Calculated properties

- cubic Sc₂RuCo(110) surface in #225, 6.6 Å film: PBEsol work function φ 4.2 eV
- orthorhombic CaAs₂(001) surface in #62, 15.5 Å film: LDA work function φ 3.8 eV